Computed values

Q: What does SCAN+rVV10 give for a (110)-oriented δ-lithium aluminium oxide surface (8.2 Å thin film)?
A: The ionisation energy is 6.15 eV.

Task: estimate the DFT (PBEsol) result for a (010)-oriented Cd2Hg3S3Se2 surface (#44) (8.5 Å thin film).
Answer: ionisation energy 5.52 eV

Task: estimate the LAK result for a (100)-oriented K2AgAuS2 surface (#12) (12.1 Å thin film).
Answer: ionisation energy 4.17 eV

Q: What does r2SCAN meta-GGA give for a (010)-oriented AuGaTe3 surface (#2) (12.8 Å thin film)?
A: The ionisation energy is 4.70 eV.